DFT results

Calculations on TeAsCl (P3m1) with r2SCAN+D3(BJ) yield a conduction-band effective mass of 0.20 m_0.
With DFT-r2SCAN, we obtain for NiTe (R3m) (on the lattice of PdTe) a frequency of the lowest Γ-point optical mode (negative values denote imaginary frequencies) of 66.52 cm-1.
Calculations on ScNi2Si2 (I4/mmm) with DFT-PBEsol yield a formation energy from the elements of -0.86 eV atom⁻¹.
Calculations on La2AuGe (Fm-3m) with DFT-PBEsol yield a ΘD (elastic) of 140.8 K.
Calculations on SrZn2O3 (Immm) with rigid-ion Morse (force field) yield a bulk modulus B of 125 GPa.
Calculations on LaAuS2 (P2_1/m) (+1.2% uniaxial strain along [100]) with HSEsol yield a theoretical bandgap of 2.23 eV.
Calculations on Mg4SnGeO8 (F-43m) with rigid-ion Morse (force field) yield a speed of sound (shear waves, polycrystal) of 3.722 km s⁻¹ and a ΘD (elastic) of 557.4 K.
With PET-OMat-S+D3(BJ) (machine-learned potential), we obtain for wurtzite BeSe (P63mc) a κl,avg (300 K) of 101.1 W/(m·K), a κph(300 K) perpendicular to the c axis of 103.5 W/(m·K), a κL,c(300 K) of 96.39 W/(m·K) and a directionally averaged lattice thermal conductivity at 300 K without isotope scattering of 240.9 W/(m·K).
Calculations on ScZn2SbO6 (R3) (+2.4% uniaxial strain along [0001]) with HSE06+BSE yield an index of refraction at 589 nm (excitons included) of 2.063.
With DFT-PBEsol, we obtain for ScZnGaSi (Pmmm) a bulk modulus B of 94 GPa.
Calculations on Cd3HgS2Te2 (P3m1) with DFT-PBEsol yield a frequency of the lowest Γ-point optical mode (negative values denote imaginary frequencies) of 18.95 cm-1.
Calculations on KLiSnS2 (C2/m) (at 4 GPa) with DFT-HSE06 yield a theoretical bandgap of 2.61 eV.